Computed values

formula	case	theory	remark	surface formation energy (mean of both faces, relative to the crystal and free NH3 at 0 K) [J/m^2]	energy with respect to the bulk monoclinic (P21/c) phase and isolated NH₃ at 0 K [meV per cation]	mean NH₃ uptake energy per molecule, relative to the adsorbate-free film (negative if downhill) [eV]
isolated slab with 8 metal-atom layers built from bulk P21/c Hf₀.₅Zr₀.₅O₂ in the (011) orientation	Hf and Zr in alternate planes, with 3 NH3 taken up on each face per 38 Å² cell	LDA on r2SCAN+rVV10 geometries	not checked against measurements	0.0	-3.7	-1.384